DFT results

compound; symmetry; expt.; functional; formation enthalpy [eV atom⁻¹]
Bi2NiO6; P42/mnm; -; r2SCANh; -1.00
orthorhombic YPtGa; No. 62; -; r2SCAN; -1.21
orthorhombic holmium aluminate; -; -; HSE06; -3.49
cubic Sr4Ir6O19; No. 197; -; r2SCAN; -1.56
trigonal BaInGeF; No. 156; -; HSE06; -1.62
NiV4(PO4)6; P-1; -; r2SCAN+U; -2.38
Nb2Te; P4/nmm; -; vdW-DF3-opt2; -0.28
chalcopyrite CdGeP2; I-42d; formation enthalpy -97.2 kJ/mol; HSE06+D3; -0.13
cubic Sc4PdZn3; No. 229; -; r2SCAN; -0.54
tetragonal NaIrP; No. 129; -; r2SCAN; -0.57
orthorhombic Hf3Sn; No. 63; -; r2SCAN; -0.25
Mg6ZnMnO8; P4/mmm; -; r2SCAN+U; -2.72
IrV3O9; C2/c; -; r2SCAN; -2.16
monoclinic Cd2V2O7 (cadmium pyrovanadate); No. 12; -; r2SCAN; -2.17
orthorhombic Fe2Co5Si; No. 55; -; r2SCAN; -0.17
orthorhombic SrRh2O4; No. 62; -; r2SCAN; -1.60
trigonal Bi4As2Se3; No. 164; -; r2SCAN; -0.23
triclinic BaSc2(SeO3)4; No. 2; -; r2SCANh; -2.00
orthorhombic RuP4 (ruthenium tetraphosphide); No. 20; -; r2SCAN; -0.49
monoclinic Ba2Ag2Sn; No. 15; -; r2SCAN; -0.49
rutile magnesium fluoride; No. 136; formation enthalpy -1124.2 kJ/mol, or -3.8839 eV/atom (298 K); r2SCAN; -3.83
hexagonal La4Pt3Te; No. 194; -; r2SCAN+rVV10; -1.35
hexagonal Sr3AsP2; No. 189; -; HSE06; -1.17
LiB6C; Amm2; -; r2SCAN; -0.27